We ran DFT-HSE06 on the (100) facet of SrCu$_{2}$(SeO$_{3}$)$_{2}$Cl$_{2}$ (P2$_{1}$) (outermost layer O, subsurface SrSeCl, from the bulk band edges) and found that its electron affinity χ is 4.52 eV. We ran DFT-HSE06 on the (001) facet of Ba$_{4}$MgSi$_{2}$N$_{6}$ (Fddd) (outermost layer Ba, subsurface Ba and 2 N, from the bulk band edges) (remark: The ionisation energy lies outside the usual range, so it may be wrong) and found that its electron affinity χ is -1.02 eV. We ran DFT-r2SCAN on the (110) surface of SrAg2V4O12 (P4/nbm) (ending in half a plane of SrAg over 2 O, from the bulk band edges) and found that its electron affinity χ is 3.09 eV. When the (10$\bar{1}$1) facet of Ba$_{7}$Zr(BO$_{3}$)$_{6}$ (R$\bar{3}$) (outermost layer Ba, subsurface 2 O, from the bulk band edges) is calculated with DFT-HSE06, the electron affinity χ is -0.80 eV. When the (10-11) surface of SrMgCoF6 (P-31c) (ending in F over SrF (out of SrF2) and Co, from the bulk band edges) is calculated with DFT-HSE06, the electron affinity χ is 1.39 eV. We ran DFT-HSE06 on the (11$\bar{2}$0) facet of double perovskite La$_{2}$MgGeO$_{6}$ (outermost layer O, subsurface O and O, from the bulk band edges) and found that its electron affinity χ is 1.39 eV. When the (001) surface of brookite TiO2 (Pbca) (ending in O over O and Ti, from the bulk band edges) is calculated with DFT-HSE06, the electron affinity χ is 4.45 eV. In experiments on TiO2 (phase not stated), the electron affinity is 4 eV. When the (100) facet of BaHfN$_{2}$ (P4/nmm) (outermost layer BaHfN$_{2}$, subsurface BaHfN$_{2}$, from the bulk band edges) is calculated with DFT-r2SCAN, the electron affinity χ is 1.25 eV.